Simulation summary

Formula	Space group	System	Functional	Remark	Result
zinc-blende ZnTe	-	n-type carriers	HSE06 + spin-orbit coupling	-	max. power factor/τ (T = 300 K) 11 ×10¹⁰ W/(m K² s); max. power factor/τ (T = 600 K) 39 ×10¹⁰ W/(m K² s); max. power factor/τ (T = 900 K) 85 ×10¹⁰ W/(m K² s)
ordered W0.75Mo0.25S2	P-6m2, no. 187	-	r²SCAN+rVV10 and r²SCAN	signs depend on the cell's orientation	piezoelectric constant e22 -0.04 C/m2